BaCa2F6 (C2/m) by r2SCAN meta-GGA => single-crystal elastic constant C11 63.3 GPa, single-crystal elastic constant C12 26.0 GPa, single-crystal elastic constant C13 33.3 GPa, single-crystal elastic constant C22 91.9 GPa, single-crystal elastic constant C23 14.5 GPa, single-crystal elastic constant C33 62.9 GPa
CuCdGaS3 (Cm) by r2SCAN meta-GGA => single-crystal elastic constant C44 35.3 GPa, single-crystal elastic constant C55 31.5 GPa, single-crystal elastic constant C66 18.4 GPa, single-crystal elastic constant C15 -3.5 GPa, single-crystal elastic constant C25 -8.9 GPa, single-crystal elastic constant C35 14.1 GPa
Zr6Co16Si7 G phase by r2SCAN meta-GGA => single-crystal elastic constant C11 370 GPa, single-crystal elastic constant C12 106 GPa, single-crystal elastic constant C44 111 GPa
V7S8 (P-1) by r2SCAN meta-GGA => single-crystal elastic constant C44 86.5 GPa, single-crystal elastic constant C55 88.5 GPa, single-crystal elastic constant C66 54.2 GPa, single-crystal elastic constant C14 -2.7 GPa, single-crystal elastic constant C15 0.8 GPa, single-crystal elastic constant C16 -1.1 GPa
CaAgBi2 (P4/nmm) by r²SCAN+rVV10 => single-crystal elastic constant C11 81.2 GPa, single-crystal elastic constant C12 44.5 GPa, single-crystal elastic constant C13 34.9 GPa, single-crystal elastic constant C33 61.5 GPa, single-crystal elastic constant C44 14.5 GPa, single-crystal elastic constant C66 27.2 GPa
Ba2IrO4 (I41/acd) by r2SCAN meta-GGA => single-crystal elastic constant C11 222 GPa, single-crystal elastic constant C12 106 GPa, single-crystal elastic constant C13 69.9 GPa, single-crystal elastic constant C33 171 GPa, single-crystal elastic constant C44 39.4 GPa, single-crystal elastic constant C66 61.2 GPa
C28H22CuN8O6 (P-1) by r²SCAN+rVV10 => single-crystal elastic constant C24 -1.8 GPa, single-crystal elastic constant C25 -2.7 GPa, single-crystal elastic constant C26 4.2 GPa, single-crystal elastic constant C34 6.0 GPa, single-crystal elastic constant C35 -16.6 GPa, single-crystal elastic constant C36 2.7 GPa
AgInTe2 (Pna21) by r²SCAN+rVV10 => single-crystal elastic constant C44 11.4 GPa, single-crystal elastic constant C55 10.7 GPa, single-crystal elastic constant C66 12.9 GPa
SrSc4Ag5 (P4/mmm) by r2SCAN meta-GGA => single-crystal elastic constant C11 96.3 GPa, single-crystal elastic constant C12 60.3 GPa, single-crystal elastic constant C13 56.6 GPa, single-crystal elastic constant C33 110 GPa, single-crystal elastic constant C44 30.8 GPa, single-crystal elastic constant C66 41.1 GPa
Rb3In(IO3)6 (P-1) by r2SCAN meta-GGA => single-crystal elastic constant C11 56.3 GPa, single-crystal elastic constant C12 15.3 GPa, single-crystal elastic constant C13 19.0 GPa, single-crystal elastic constant C22 56.0 GPa, single-crystal elastic constant C23 13.1 GPa, single-crystal elastic constant C33 57.5 GPa
Ti3SnO (Pm-3m) by r2SCAN meta-GGA => single-crystal elastic constant C11 238 GPa, single-crystal elastic constant C12 85.1 GPa, single-crystal elastic constant C44 75.0 GPa
V4OF11 (P1) by r²SCAN+U => single-crystal elastic constant C11 74.4 GPa, single-crystal elastic constant C12 42.4 GPa, single-crystal elastic constant C13 -34.7 GPa, single-crystal elastic constant C22 105 GPa, single-crystal elastic constant C23 -10.9 GPa, single-crystal elastic constant C33 155 GPa
Sc6GaAs2 (P-62m) by r2SCAN meta-GGA => single-crystal elastic constant C11 153 GPa, single-crystal elastic constant C12 56.2 GPa, single-crystal elastic constant C13 48.7 GPa, single-crystal elastic constant C33 133 GPa, single-crystal elastic constant C44 55.1 GPa
Bi6O8S (R-3) by r2SCAN meta-GGA => single-crystal elastic constant C11 57.7 GPa, single-crystal elastic constant C12 -6.6 GPa, single-crystal elastic constant C13 3.0 GPa, single-crystal elastic constant C33 47.8 GPa, single-crystal elastic constant C44 15.6 GPa, single-crystal elastic constant C14 -3.2 GPa
RhPd3As8 (R-3) by r2SCAN meta-GGA => single-crystal elastic constant C11 196 GPa, single-crystal elastic constant C12 90.6 GPa, single-crystal elastic constant C13 100 GPa, single-crystal elastic constant C33 181 GPa, single-crystal elastic constant C44 67.8 GPa, single-crystal elastic constant C14 18.8 GPa
zinc-blende CdSe (F-43m) by r²SCAN+rVV10 => single-crystal elastic constant C11 64.6 GPa, single-crystal elastic constant C12 48.8 GPa, single-crystal elastic constant C44 21.6 GPa
ordered Sc3AsTe0.5S1.5 (C2/m) by r2SCAN meta-GGA => single-crystal elastic constant C11 200 GPa, single-crystal elastic constant C12 36.0 GPa, single-crystal elastic constant C13 38.8 GPa, single-crystal elastic constant C22 162 GPa, single-crystal elastic constant C23 69.8 GPa, single-crystal elastic constant C33 161 GPa
Sr11In7 (Fm-3m) by r2SCAN meta-GGA => single-crystal elastic constant C11 45.8 GPa, single-crystal elastic constant C12 15.6 GPa, single-crystal elastic constant C44 17.8 GPa
As2P (C2/m) by r²SCAN+rVV10 => single-crystal elastic constant C46 12.9 GPa
Pd3PtAl3Ge (R3) by r2SCAN meta-GGA => single-crystal elastic constant C15 2.9 GPa
Ca3MnO4 (Pmmm) by r²SCAN+U => single-crystal elastic constant C44 78.3 GPa, single-crystal elastic constant C55 66.9 GPa, single-crystal elastic constant C66 79.2 GPa
LaPt2Zn4 (P42/mnm) by r2SCAN meta-GGA => single-crystal elastic constant C11 132 GPa, single-crystal elastic constant C12 96.9 GPa, single-crystal elastic constant C13 99.7 GPa, single-crystal elastic constant C33 169 GPa, single-crystal elastic constant C44 29.7 GPa, single-crystal elastic constant C66 35.4 GPa
LaRhBN (P4/nmm) by r2SCAN meta-GGA => single-crystal elastic constant C11 237 GPa, single-crystal elastic constant C12 136 GPa, single-crystal elastic constant C13 130 GPa, single-crystal elastic constant C33 308 GPa, single-crystal elastic constant C44 68.3 GPa, single-crystal elastic constant C66 112 GPa
CaScInGa (P4mm) by r2SCAN meta-GGA => single-crystal elastic constant C11 72.2 GPa, single-crystal elastic constant C12 42.9 GPa, single-crystal elastic constant C13 47.8 GPa, single-crystal elastic constant C33 71.5 GPa, single-crystal elastic constant C44 49.8 GPa, single-crystal elastic constant C66 55.1 GPa